Sr2In6Sn [P-3m1, no. 164]
functional: r²SCAN
C11: 60.8 GPa
C12: 33.4 GPa
C13: 28.8 GPa
C33: 66.9 GPa
C44: 16.0 GPa
C14: -4.1 GPa